DFT results

Cs2SrCl4 in No. 139
functional: PBEsol+D3(BJ)
remark: doubtful
harmonic mean of the directional hole effective masses: 2.931 m₀